Formula	Symmetry	System	Functional	Result
hexagonal BN	-	vacancy on the boron sublattice, at the measured lattice, charge -1, spin 1, about D3h symmetry, nucleus: B with 3 N at 1.44 to 1.45 Å, 3.3 Å from the atom with the most spin, mean of 6 alike	r²SCAN on HSE06 geometries	¹¹B nuclear quadrupole coupling eQV_zz/h 3.76 MHz; spin-up minus spin-down electron count in the atom's Voronoi cell 0.000 electrons
4H-SiC	P63mc	B on C's site next to O on C's site, 4H polytype, charge 0, spin 1/2, on the hexagonal site of C and the quasi-cubic site of C, about Cs symmetry, nucleus: B with 4 Si at 1.89 to 1.96 Å, part of the defect, 3.16 Å from the atom with the most spin	HSE	¹¹B nuclear quadrupole coupling eQV_zz/h 0.47 MHz; EFG asymmetry (Vxx − Vyy)/Vzz 0.76; spin-up minus spin-down electron count in the atom's Voronoi cell 0.005 electrons; local p-channel spin population (PAW-sphere projection) 0.001 electrons